At the PBEsol on HSE06 geometries level, interstitial H (charge +1; 1.9 Å into the amorphous Si3N4 from the interface at the N face (000-1) of GaN; nearest its centre are H at 0.0 Å, N at 1.0 Å and H at 1.7 Å) in a stack of Si3N4 on polar GaN surfaces (remark: atoms' shifts narrowly missed their lab check; one small model of the interface) shows a defect-induced N 1s XPS binding energy shift in the initial-state approximation for the one atom of the highest-valued of 3 types located 3.4 Å from the center of the defect of 0.55 eV and an initial-state Ga 2p binding energy shift due to the defect, for a single atom 3.4 Å from the defect centre of 0.13 eV.